| Compound | Space group | System | measured | Functional | Remark | Result |
|---|---|---|---|---|---|---|
| ordered Zr₀.₅Ti₀.₅Te | P6̄m2 | superlattice with 1/1 periodicity | - | PBEsol | - | DOS within ~0.4 eV of EF 0.385 states/eV per atom |
| BaMgBiH | P4/nmm | - | - | SOGGA | - | volume 24.9 Å3/atom |
| SrNiAu₂ | R3m | - | - | r2SCAN | - | calculated Eg 0.00 eV |
| YGe₃ | Cmcm | - | - | vdW-DF | - | DOS within ~0.4 eV of EF 0.320 states/eV per atom |
| Pt₃Mg₂In | P4/mmm | - | - | r2SCAN | - | volume 16.3 Å3/atom |
| CrAs₂ (chromium diarsenide) | P6₃/mmc | - | - | MACE-MPA-0 (machine-learned potential) | doubtful: it relaxed to a cell whose proportions differ from the given one's by over 8% | formation energy per atom 0.03 eV per atom |
| MnP-type rhodium silicide | - | - | RhSi (P213): formation enthalpy -122.17 kJ/mol | SCAN | doubtful: it includes the strain energy of another functional's geometry | formation energy per atom -0.90 eV per atom |
| Sc₂Hf₄AsP | C2/m | superlattice with 2/2 periodicity | - | SevenNet-l3i5 (machine-learned potential) | - | volume 20.2 Å3/atom |
| Ti4Zn2ON | Amm2 | 1 + 1 superlattice | - | r2SCAN | - | volume 12.6 Å3/atom |
| NbMoNi₆ | P3̄m1 | superlattice with 2/2 periodicity | - | PBEsol | - | formation energy per atom -0.19 eV per atom |
| RhAuCd₄ | P4/mmm | - | - | PET-MAD-S 1.6 (machine-learned potential) | - | elastic constant C44 11.22 GPa; highest Γ-point phonon frequency of the simulation cell 177.7 cm^-1; Hill-averaged Poisson ratio 0.433; longitudinal sound speed in the polycrystalline material 3.051 km s⁻¹; speed of sound (shear waves, polycrystal) 1.049 km s⁻¹; Debye temperature (elastic) 126.3 K |
| TaFeNi₂ | P4/mmm | - | - | LDA | - | formation energy per atom -0.32 eV per atom |
| Ca₂Al₂Ga₂SnGe | Cmmm | superlattice with 1/1 periodicity | - | vdW-DF2 | - | volume 24.1 Å3/atom |
| K2TaNbO6 | R3m | 2 + 2 superlattice | - | HSE06 | - | mass per unit volume 5.815 g/cm³; average nearest-neighbor distance 2.081 Å; lattice constant a 5.650 Å; c lattice constant 27.77 Å; average distance d_avg from Nb to the 6 nearest atoms 2.002 Å; average distance d_avg from Ta to the 6 nearest atoms 2.004 Å |
| RuPtCuAl3 | Cmmm | 2 + 2 superlattice | - | PBEsol | - | DOS within ~0.4 eV of EF 0.311 states/eV per atom |
| Ta2CSeTe | - | sheet | - | HSE06+D3(BJ) | - | DOS within ~0.2 eV of EF 0.173 states/eV per atom |
| Ba₂CPNIBr | Cm | superlattice with 1/1 periodicity | - | LDA | - | directional harmonic mean hole mass ⟨1/mh*⟩⁻¹ 1.875 m₀ |
| Li₂TaNbO₄ | P3̄m1 | superlattice with 2/2 periodicity | - | HSE06 | - | formation energy per atom -2.52 eV per atom |
| Cr2CN | P-6m2 | 1 + 1 superlattice | - | r2SCAN | - | R at 589 nm 63.34 %; real part of the complex refractive index at 589 nm 3.744; real part of the complex refractive index at 193 nm 2.350; imaginary part of the refractive index at 193 nm 2.401 |
| Ti8CoIr | P21/m | 2 + 2 superlattice | - | MACE-MPA-0 (machine-learned potential) | - | volume 15.7 Å3/atom |
| Pt₆SnPb | Fm3̄m | superlattice with 1/1 periodicity | - | PBEsol | - | DOS within ~0.4 eV of EF 0.338 states/eV per atom |
| ZrTiGe4 | Amm2 | - | - | PBEsol | - | DOS within ~0.4 eV of EF 0.350 states/eV per atom |
| CoNiSi | Pnma | - | - | PBEsol+DMFT | - | maximum long-time d-shell magnetic moment in the paramagnetic phase 0.258 μB; maximum instantaneous local moment of a d shell 1.384 μB; effective mass enhancement 1.474 |
| CaMgSbI | - | atomically thin sheet, double layer, interlayer rotation 180°, I–I eclipsed across the interface | - | GW (G0W0 from r2SCAN) | - | calculated smallest direct gap 3.474 eV |